Computed values

matlockite (PbFCl) (P4/nmm) by PET-OMAD-S (machine-learned potential) => G$_{Hill}$ 19.60 GPa, VRH-averaged elastic modulus E 52.46 GPa, C$_{11}$ 83.06 GPa, C$_{12}$ 42.95 GPa, C$_{13}$ 42.85 GPa, C$_{33}$ 66.34 GPa
defect chalcopyrite CdAl$_{2}$Se$_{4}$ (No. 82) by PBEsol => G$_{Hill}$ 20.12 GPa, VRH-averaged elastic modulus E 51.01 GPa, C$_{11}$ 53.65 GPa, C$_{12}$ 23.56 GPa, C$_{13}$ 30.91 GPa, C$_{33}$ 52.27 GPa
CdMgTe$_{2}$ (No. 160) by PET-OMAD-S (machine-learned potential) => G$_{Hill}$ 10.93 GPa, VRH-averaged elastic modulus E 29.94 GPa, C$_{11}$ 57.01 GPa, C$_{12}$ 30.99 GPa, C$_{13}$ 27.33 GPa, C$_{33}$ 58.14 GPa
MgZnSe$_{2}$ (No. 166), -1% biaxial strain in the (0001) plane by PBEsol => G$_{Hill}$ 40.17 GPa, VRH-averaged elastic modulus E 102.7 GPa, C$_{11}$ 135.4 GPa, C$_{12}$ 52.84 GPa, C$_{13}$ 44.91 GPa
SiSn (No. 187) by PBEsol => G$_{Hill}$ 37.14 GPa, VRH-averaged elastic modulus E 92.80 GPa, C$_{11}$ 119.8 GPa, C$_{12}$ 37.73 GPa, C$_{13}$ 25.24 GPa, C$_{33}$ 138.9 GPa
In2PSb (P-4m2) by PBE+D3 => G$_{Hill}$ 23.69 GPa, VRH-averaged elastic modulus E 61.18 GPa, C$_{11}$ 85.99 GPa, C$_{12}$ 22.69 GPa, C$_{13}$ 38.01 GPa, C$_{33}$ 70.18 GPa
Al$_{4}$As$_{3}$Sb (No. 121) by PET-OMAD-S (machine-learned potential) => G$_{Hill}$ 34.72 GPa, VRH-averaged elastic modulus E 87.78 GPa, C$_{11}$ 93.21 GPa, C$_{12}$ 46.40 GPa, C$_{13}$ 46.63 GPa, C$_{33}$ 92.77 GPa
RuCuAl$_{4}$ (No. 97) by SevenNet-l3i5 (machine-learned potential) => G$_{Hill}$ 25.38 GPa, VRH-averaged elastic modulus E 70.51 GPa, C$_{11}$ 139.7 GPa, C$_{12}$ 117.1 GPa, C$_{13}$ 80.79 GPa, C$_{33}$ 128.0 GPa